Simulation summary

When ordered NbSi0.5Ge0.5Se (P-4m2) is calculated with r2SCAN (remark: doubtful: it includes the strain energy of another functional's geometry), the NbSiSe–NbGeSe mixing energy (P4/nmm endmembers as reference) is -7.122 meV/atom.